GeZrO4 (Cmmm), (100) facet, slab thickness = 13.1 Å
functional: DFT (PBEsol)
ionization potential: 7.8 eV

GaAlO3 (R3c), (11-20) facet, slab thickness = 9.7 Å
functional: PBE+D3(BJ)
ionization potential: 7.0 eV

zinc-blende indium nitride, (110) facet, slab thickness = 14.1 Å
functional: DFT (PBE)
ionization potential: 5.1 eV

KO3Br (R3m), (11-20) facet, slab thickness = 18.1 Å
functional: DFT (PBE)
ionization potential: 6.4 eV

SnGe3O4, isolated sheet
functional: DFT (PBEsol)
remark: doubtful
ionization potential: 5.4 eV

KNaH2 (P4/mmm), (110) facet, slab thickness = 12.8 Å
functional: optB88-vdW
ionization potential: 3.8 eV

Hf2ZrSnSe8, isolated sheet
functional: hybrid DFT (HSE06)
remark: doubtful: the k-points may have missed a band edge, or a crossing of bands
ionization potential: 6.3 eV

beta-lithium sulfate, (001) facet, slab thickness = 7.9 Å
functional: DFT (r2SCAN)
ionization potential: 7.3 eV